DFT results

CrCu2ZnN (P4/mmm), -3% (001) biaxial strain
functional: r2SCAN meta-GGA
remark: doubtful
orbital moment m_orb of the most strongly magnetic element: -0.013 Bohr magnetons
strain energy: 18.89 meV/atom
avg. in-plane stress (+ = tension): -9.366 GPa